DFT results

α-cristobalite SiO2(101) with 4.9 single silanols per nm², reaction O-SiHMe(OEt)* + O3 → O-SiH(OEt)(OOOMe)* (oxidant's insertion; following O-H* + SiHMe(OEt)2 → O-SiHMe(OEt)* + EtOH; the grafted Si is bonded to one O of the surface), 1.63 nm² cell by r2SCAN+rVV10 (remark: not checked against measurements) → precursor-state adsorption energy before reaction (negative = bound) -0.30 eV, ΔE_rxn from the separated reactants to the product -2.92 eV, E_rxn at the most stable site found (product vs. separated reactants) -3.01 eV